Computed values

| formula | space group | case | theory | remark | result |
|---|---|---|---|---|---|
| SiC | P63mc | Al on Si's site at the Si core of the Frank partial of vacancy type, 4H polytype, Burgers vector 1/4[0001], line along ⟨11-20⟩, fault plane (0001), lowest core structure found, one defect per 12.3 Å of line | r2SCAN meta-GGA | this method missed its lab check in Si; the clean core has a lower form, which was corrected for | defect–dislocation binding energy at EF = EV + 0.57 eV, positive for attraction 1.75 eV; defect–dislocation binding energy at EF = EV + 1.74 eV, positive for attraction 0.66 eV |
| Si | #227 | Cr substituting for Si at the Lomer dislocation, Burgers vector 1/2⟨110⟩, line along ⟨110⟩, glide plane (001), core structure: 5/7 ring, one defect per 15.4 Å of line | r2SCAN meta-GGA | this method missed its lab check; may be much too strong, as the cell's other dislocations add to the shear; the crystal between the cell's cores is strongly sheared | defect–dislocation interaction energy at EF = Eg/2 above the VBM, attraction counted as positive, charge -1 at the core and 0 in bulk 0.98 eV; binding energy to the dislocation in charge state 0 (positive = attractive) 0.68 eV; binding energy to the dislocation in charge state -1 (positive = attractive) 1.36 eV |
| ZnSe | #216 | Cu substituting for Zn at an undissociated screw dislocation, Burgers vector 1/2⟨110⟩, line along ⟨110⟩, lowest core structure found, one defect per 16.0 Å of line | dielectric-dependent r2SCAN hybrid on r2SCAN geometries | the same calculation in r2SCAN missed its lab check in Si | binding energy to the dislocation in charge state -1 (positive = attractive) 0.25 eV |
| AlSb | #216 | substitutional Ga on the Al site at the Al-core 30° Shockley partial, Burgers vector 1/6⟨112⟩, line along ⟨110⟩, glide plane (111), core structure: glide set, with its core atoms paired along the line, one defect per 17.5 Å of line | r2SCAN meta-GGA | this method missed its lab check in Si | binding energy to the dislocation in charge state 0 (positive = attractive) 0.21 eV |
| Ge | #227 | Fe_i at the 30° Shockley partial, Burgers vector 1/6⟨112⟩, line along ⟨110⟩, glide plane (111), core structure: glide set, with its core atoms paired along the line, one defect per 16.1 Å of line | r2SCAN meta-GGA | this method missed its lab check in Si | defect–dislocation binding energy at EF = EV + 0.09 eV, positive for attraction 0.55 eV; defect–dislocation binding energy at EF = EV + 0.23 eV, positive for attraction 0.69 eV |
| GaAs | #216 | Te_As at the Ga core of the vacancy-type Frank partial, Burgers vector 1/3⟨111⟩, line along ⟨110⟩, fault plane (111), lowest core structure found, one defect per 16.0 Å of line | dielectric-dependent r2SCAN hybrid on r2SCAN geometries | the same calculation in r2SCAN missed its lab check in Si; includes the potential of a charged line, which depends on the cell | binding energy to the dislocation in charge state +1 (positive = attractive) 0.41 eV |
| AlAs | #216 | substitutional S on the As site at the As-core 90° Shockley partial, Burgers vector 1/6⟨112⟩, line along ⟨110⟩, glide plane (111), core structure: glide set, with the double-period reconstruction, one defect per 16.1 Å of line | dielectric-dependent r2SCAN hybrid on r2SCAN geometries | the same calculation in r2SCAN missed its lab check in Si; includes the potential of a charged line, which depends on the cell | defect–dislocation interaction energy at EF = Eg/2 above the VBM, attraction counted as positive, charge -1 at the core and +1 in bulk 1.03 eV |
| C | #227 | C_i at the interstitial-type Frank partial, Burgers vector 1/3⟨111⟩, line along ⟨110⟩, fault plane (111), core structure: 5/7 ring, with every atom fourfold, one defect per 10.1 Å of line | HSE06 on r2SCAN geometries | the same calculation in r2SCAN missed its lab check in Si | defect–dislocation binding energy at EF = EV + 0.15 eV, positive for attraction 8.25 eV; defect–dislocation binding energy at EF = EV + 4.24 eV, positive for attraction 8.87 eV |
| InP | F-43m | C on P's site at the In core of the 90° Shockley partial, Burgers vector 1/6⟨112⟩, line along ⟨110⟩, glide plane (111), core structure: glide set, with the double-period reconstruction, one defect per 16.7 Å of line | HSE06 on r2SCAN geometries | the same calculation in r2SCAN missed its lab check in Si; includes the potential of a charged line, which depends on the cell | binding energy of the defect to the dislocation, positive for attraction, Fermi level 64% of the way from VBM to CBM, charge state +1 at the core vs -1 in the bulk 0.57 eV; binding energy to the dislocation in charge state -1 (positive = attractive) -0.15 eV |
| ZnO | #186 | interstitial Cu at the threading mixed (a+c) dislocation, Burgers vector 1/3⟨11-23⟩, line along [0001], glide plane (1-100), lowest core structure found, one defect per 10.4 Å of line | HSE06 on r2SCAN geometries | the same calculation in r2SCAN missed its lab check in Si; may not be converged with the cell's size | binding energy to the dislocation in charge state +1 (positive = attractive) 1.74 eV |
| GaSb | #216 | Te_Sb at the Ga core of the 30° Shockley partial dislocation, Burgers vector 1/6⟨112⟩, line along ⟨110⟩, glide plane (111), core structure: glide set, with its core atoms paired along the line, one defect per 17.3 Å of line | dielectric-dependent r2SCAN hybrid on r2SCAN geometries | the same calculation in r2SCAN missed its lab check in Si; includes the potential of a charged line, which depends on the cell; an electronic state is unsure | binding energy to the dislocation in charge state +1 (positive = attractive) 0.31 eV |
| Ta | Im-3m | Pd on Ta's site at the ⟨100⟩ edge dislocation, Burgers vector ⟨100⟩, line along ⟨011⟩, glide plane (011), one defect per 9.3 Å of line | r2SCAN on PBEsol geometries | this method missed its lab check | dislocation binding energy Eb (Eb > 0 means attraction) 0.85 eV |